Computed values

[scalar-relativistic Hartree-Fock] single gas-phase pair of neutral Mn and Sn atoms, lowest-energy electronic solution found, classical scattering integral over the repulsive part of the pair potential, energy as E_CM (remark: not checked against measurements): momentum-transfer cross section at 100 eV = 4.70 Å², momentum-transfer cross section at 300 eV = 2.82 Å², momentum-transfer cross section at 1000 eV = 1.46 Å², momentum-transfer cross section at 3000 eV = 0.771 Å²
[ωB97M-V//ωB97X-D3(BJ)] SnHI⁻ formation by electron attachment to gas-phase SnHI2 with loss of a neutral iodine atom (remark: not checked against measurements): thermochemical onset at 0 K = -0.31 eV
[HSE06 on r2SCAN geometries] amorphous InGaZnO4 (cooled at 270 K/ps), Zn atom (bonded to 4 O; 2.44 Å from the defect) at interstitial H (charge -1; as a hydroxyl; nearest metals Zn at 2.4 Å, Zn at 2.4 Å, In at 2.5 Å, Ga at 2.6 Å and In at 2.6 Å) (remark: such values missed their lab check; a learned potential made the glass; metals trap two of the electrons, and in HSE06 such forms are almost never as stable as charge +1): ⁶⁷Zn NMR quadrupolar coupling parameter C_Q = -21.0 MHz
[PBEsol on rescaled r2SCAN geometries] Ta2C (P-3m1), H migration by the interstitial mechanism (remark: not checked against measurements): E_m (3D diffusion, without ZPE) = 2.80 eV, E_m for 3D diffusion (incl. r2SCAN ZPE) = 2.90 eV
[r2SCAN+rVV10] Al(NMe2)3 adsorbed on bare Rh(111), coverage 1.01 per nm², intact: sum of the net atomic Bader charges over the adsorbate = 0.53 e, Δφ upon adsorption = -1.90 eV
[r2SCAN+rVV10] Mo(110) with half a monolayer of O adsorbed at three-fold hollows in a (2×1) pattern, surface Mo atom (bonded to 2 O and 10 Mo, and to O of the adsorbate; 1.1 Å below the adsorbate-free surface's top heavy atom) beside reacted CF3COOH (split into C2F3O2 (on Mo) and H (on Mo)), surface concentration Γ = 0.89 nm⁻² (remark: other products may be lower): d_min(Mo–O) = 2.03 Å, d_max(Mo–O) = 2.06 Å, minimum Mo–Mo bond length = 2.66 Å, Mo-Mo bond length (max) = 3.15 Å, length of the Mo-O bond to the adsorbed species = 2.33 Å
[r2SCAN+rVV10] amorphous organosilicate dielectric (SiCOH) averaging 0.67 methyl groups per silicon atom (simulated as Si27C18O45H54), reaction Si-CH3 + HCl → Si-Cl + CH4 of one molecule with one Si-CH3 bond, scission of a representative 1.84 Å bond, with 3 O and 1 C around the attacked silicon and 3 H and 1 Si around the leaving carbon, whose other bonds lie 107°, 112° and 113° from it (remark: this method missed its lab check on reaction energies; the glass is a bond-switching model): reaction energy E_rxn (w.r.t. the isolated molecule and bare glass, by-product outgassed, negative if downhill) = -1.05 eV
[r2SCAN + T-matrix and Boltzmann transport] zinc-blende indium monophosphide, Nb-on-In substitution, q = +2, defect density 1×10²⁰ cm⁻³, without phonon-carrier scattering (remark: this method missed its lab check on dopants that give free carriers; the defect's scattering is probably a little low): mode-averaged phonon-defect scattering rate at ν = 0.5 THz = 0.065 ns⁻¹, mode-averaged phonon-defect scattering rate at ν = 1 THz = 1.8 ns⁻¹, mode-averaged phonon-defect scattering rate at ν = 1.5 THz = 21 ns⁻¹, mode-averaged phonon-defect scattering rate at ν = 2 THz = 53 ns⁻¹, mode-averaged phonon-defect scattering rate at ν = 3 THz = 87 ns⁻¹
[optB88-vdW//rev-vdW-DF2] CH3NH adsorbed on Ir(111) (remark: the same calculation in rev-vdW-DF2 missed its lab check): formation energy relative to CH4(g), NH3(g) and H2(g) = 0.30 eV
[r2SCAN + defect scattering theory] pentatitanium trisilicide (P63/mcm), C interstitial (remark: not checked against measurements; only the initial slope, as a whole at.% may add far less): average residual resistivity per at.% over crystal directions, dilute limit = 24.7 μΩ cm per at.%, residual resistivity increase per at.% of defects along [100], dilute limit = 31.9 μΩ cm per at.%, c-axis residual resistivity per atomic percent in the dilute limit = 10.3 μΩ cm per at.%
[PBEsol (partly with r2SCAN force constants) + T-matrix and Boltzmann transport] m-zirconium oxide, Sn-on-Zr substitution, with 1 × 10²⁰ cm⁻³ of charge-neutral defects (remark: the same calculation in r2SCAN missed its lab check; the host's anharmonic force constants fit less well than usual): ⟨τ_ph-def⁻¹⟩ at 1.5 THz (mass difference only) = 0.053 ns⁻¹, ⟨τ_ph-def⁻¹⟩ at 2 THz (mass difference only) = 0.19 ns⁻¹, ⟨τ_ph-def⁻¹⟩ at 3 THz (mass difference only) = 1.8 ns⁻¹, ⟨τ_ph-def⁻¹⟩ at 4 THz (mass difference only) = 6.1 ns⁻¹, ⟨τ_ph-def⁻¹⟩ at 6 THz (mass difference only) = 6.6 ns⁻¹, ⟨τ_ph-def⁻¹⟩ at 8 THz (mass difference only) = 7.7 ns⁻¹
[HSE06] CaF2 (Fm-3m), interstitial Ni, with the pure elements as reservoirs (remark: a lower state may be missing; a hybrid suits this metal reservoir poorly; not checked against measurements): E_form at the VBM (q = -2) = 22.08 eV
[scalar-relativistic r2SCAN] single gas-phase pair of neutral Ar and Te atoms, ΔE = E_pair − ΣE_atom, lowest electronic state identified (remark: not checked against measurements): interatomic potential at 0.6 Å = 989.3 eV, interatomic potential at 0.7 Å = 591.6 eV, interatomic potential at 0.8 Å = 373.5 eV, interatomic potential at 0.9 Å = 248.5 eV, interatomic potential at 1 Å = 169.4 eV, interatomic potential at 1.1 Å = 116.9 eV
[harmonic transition-state theory on optB88-vdW//rev-vdW-DF2] the reaction Mo((CH3)3CNH2)((CH3)3CN)N* → Mo((CH3)3CN)N* + (CH3)3CNH2* on Mo/N-terminated β-Mo2N(001) (remark: the same calculation in rev-vdW-DF2 missed its lab check on barriers): log₁₀ of the forward rate constant k_f (s⁻¹) at 200 °C = 3.1, log₁₀ of the forward rate constant k_f (s⁻¹) at 300 °C = 5.0, log₁₀ of the forward rate constant k_f (s⁻¹) at 400 °C = 6.3
[transition-state theory on rev-vdW-DF2//r2SCAN+rVV10] amorphous SiO2 with 4.1 OH per nm², reaction [C11H19O2]* + RuO4 → [C11H19O2]O2RuO2* at a full inhibitor layer of 2,2,6,6-tetramethyl-3,5-heptanedione (enol) (bound by Hthd + OH* → C11H19O2* + H2O; 1.4 per nm²), less one molecule per cell,, 1.45 nm² cell, gas at 10 Pa (remark: not checked against measurements; an unconfirmed saddle; one patch of a glass that a learned potential made; the slab has a lower form; with estimated vibrations): Arrhenius activation energy referenced to the adsorbed state at 250 °C = 0.28 eV, common logarithm of the forward reaction rate coefficient (per second, from the adsorbed state) at 250 °C = 9.0, log10 of the site-normalised forward rate (s⁻¹) at 250 °C, reverse step neglected = 0.5
[CCSD(T)//ωB97X-D3(BJ)] the gas-phase dissociation FeF2(CO) → FeF(CO) + F (remark: not checked against measurements): BDE(0 K) = 5.01 eV
[r2SCAN] SrHgSn (P63mc), r2SCAN structure (remark: its Fermi surface is small, so slight doping could change this greatly): mean Fermi velocity v_F = 6.44 ×10⁵ m/s
[PBEsol] polar orthorhombic (Pca21) ZrO2 with Sr on 3.12% of the cation sites and compensating vacancies on 1.56% of the O sites, (001) film at +3% biaxial strain, one quasi-random Zr31SrO63 cell, single domain, axis 1 the long one and 3 along the polarization as counted from fluorite (remark: not checked against measurements): elastic stiffness C44 = 68 GPa, elastic stiffness C55 = 35 GPa, elastic stiffness C66 = 72 GPa
[r2SCAN+rVV10//rev-vdW-DF2] dissociation of adsorbed Al(CH3)3 into adsorbed Al(CH3)2 and CH3 on mixed Al/Co-terminated CoAl(110) precovered with 14.3 aluminum atoms per nm², slab area 0.91 × 10⁻¹⁴ cm² per cell (remark: the same calculation in rev-vdW-DF2 missed its lab check on clean surfaces' barriers; no saddle, as the path falls straight to the products; the slab's lower magnetic state isn't used; DFT didn't follow the whole path; the top lies below the separated reactants or products): E_max of the proposed path vs. gas-phase reactant = -1.51 eV
[r2SCAN+rVV10] a-SiO2 with OH:Si = 1:6 (Si36O75H6 cell), reaction Si-O + H2 → Si-H + H-O of one molecule with one Si-O bond, attack on Si bonded to 4 O, cleaving one typical 1.62 Å bond to O that bridges 2 Si at 131° (remark: not checked against measurements; the glass is a bond-switching model): ΔE(free molecule + empty glass → pre-reaction complex) = 0.44 eV
[r2SCAN + spin-orbit coupling] MnP-type WP (Pnma), r2SCAN structure, axes b < a < c: a-axis ρ₀λ figure of merit in the constant-mean-free-path approximation = 13.5 ×10⁻¹⁶ Ω m², ρλ along the b axis at constant λ = 16.3 ×10⁻¹⁶ Ω m², ρ₀λ product along c (constant mean free path approximation) = 29.1 ×10⁻¹⁶ Ω m², constant-mean-free-path ρλ (harmonic mean over the three principal axes) = 17.7 ×10⁻¹⁶ Ω m²
[scalar-relativistic r2SCAN] single gas-phase pair of neutral Ne and Ca atoms, ΔE = E_pair − ΣE_atom, lowest electronic state identified (remark: not checked against measurements): interatomic potential at 0.9 Å = 71.04 eV, interatomic potential at 1 Å = 49.05 eV, interatomic potential at 1.1 Å = 34.04 eV, interatomic potential at 1.2 Å = 23.24 eV, interatomic potential at 1.3 Å = 15.55 eV, interatomic potential at 1.4 Å = 10.24 eV
[RPBE//rev-vdW-DF2] CHCHCHCC adsorbed on the Ru(10-11) surface (remark: the same calculation in rev-vdW-DF2 missed its lab check): formation energy w.r.t. CH4(g) + H2(g) = 5.92 eV
[HSE06 on r2SCAN+rVV10 geometries] 180° wall with an (100) wall plane in the polar o-phase (Pca2_1) of HfO2, same tetragonal pattern in both domains, no polar-layer offset, -1.5% strain along a and 0% along b, both perpendicular to the polarization (remark: not checked against measurements): theoretical bandgap (of a single domain, on the supercell's k-mesh) = 6.1 eV, theoretical bandgap (with the walls, on the supercell's k-mesh) = 5.9 eV, VBM position relative to the single-domain VBM = 0.07 eV, conduction band edge relative to a single domain's = -0.11 eV